First-principles data

Task: estimate the r2SCAN result for NaMg7C12 (P-1) (far pair).
Answer: closest separation of the Na atom pair 4.899 Å

Q: What does PBEsol give for NaSc7C6 (P21) (far pair)?
A: The closest separation of the Na atom pair is 4.591 Å.